Calculations on orthorhombic lithium oxide LiO3 (space group Imm2, #44) (+1.2% shear strain between [010] and [100]) with r2SCAN yield a density of states within about 0.2 eV of the Fermi energy of 0.188 states/eV per atom, an average Fermi velocity of 3.548 10⁵ m/s, a strain energy Es of 0.153 meV atom⁻¹ and a τ_shear of 0.428 GPa.
With r2SCAN-L, we obtain for orthorhombic Nb6Mg3Ag intermetallic (space group Amm2, #38) a density of states within about 0.2 eV of the Fermi energy of 0.757 states/eV per atom.
With PBEsol, we obtain for WC-type CMo (+1.5% biaxial strain in the (0001) plane, other dimensions held) a density of states within about 0.2 eV of the Fermi energy of 0.220 states/eV per atom, an average Fermi velocity of 5.573 10⁵ m/s, a strain energy Es of 12.08 meV atom⁻¹ and an average in-plane stress (tensile positive) of 12.16 GPa.
Calculations on B2 RuAl (space group Pm-3m) (+3% shear strain between [001] and [110]) with r2SCAN yield a density of states within about 0.2 eV of the Fermi energy of 0.747 states/eV per atom, an average Fermi velocity of 5.840 10⁵ m/s, a strain energy Es of 5.130 meV atom⁻¹ and a τ_shear of 4.155 GPa.
Calculations on hexagonal tantalum tungsten nitride TaWN2 (space group P-6m2, #187) (-3.6% biaxial strain in the (0001) plane, other dimensions held) with PBEsol yield a density of states within about 0.2 eV of the Fermi energy of 0.352 states/eV per atom, an average Fermi velocity of 6.438 10⁵ m/s, a strain energy Es of 82.48 meV atom⁻¹ and an average in-plane stress (tensile positive) of -38.42 GPa.
Calculations on PdTe2 (space group P-3m1) (+0.75% shear strain between [0001] and [1-100]) with r2SCAN+SOC yield a density of states within about 0.2 eV of the Fermi energy of 0.476 states/eV per atom, a strain energy Es of 0.039 meV atom⁻¹ and a τ_shear of 0.071 GPa.
With AM05, we obtain for rhombohedral Ga2In2SeTe3 (space group R3m, #160) a density of states within about 0.2 eV of the Fermi energy of 0.346 states/eV per atom.
Calculations on cubic MnPt2Ga intermetallic (space group Fm-3m, #225) with OFR2 yield a density of states within about 0.2 eV of the Fermi energy of 0.478 states/eV per atom, an average Fermi velocity of 6.733 10⁵ m/s, a spin polarisation in the vicinity of the Fermi level of -15.73 % and a largest single-site spin moment (m_max) of 3.836 μB.
With LDA, we obtain for hexagonal tin telluride SnTe2 (space group P6_3mc, #186) (+1.5% uniaxial strain along [0001]) a density of states within about 0.2 eV of the Fermi energy of 0.523 states/eV per atom.
Calculations on TiPd2 (space group I4/mmm) (+3% uniaxial strain along [100], other dimensions held) with r2SCAN yield a density of states within about 0.2 eV of the Fermi energy of 0.628 states/eV per atom, an average Fermi velocity of 3.415 10⁵ m/s, a strain energy Es of 6.265 meV atom⁻¹ and a σ_uniaxial (tensile > 0) of 4.958 GPa.
Calculations on hexagonal molybdenum tungsten nitride Mo2WN (space group P6_3/mmc, #194) with PBEsol yield a density of states within about 0.2 eV of the Fermi energy of 0.680 states/eV per atom.
With r2SCAN+rVV10, we obtain for CrRu2Pt6 (space group C2/m) (on the lattice of CrRu2Rh6) a density of states within about 0.2 eV of the Fermi energy of 1.056 states/eV per atom.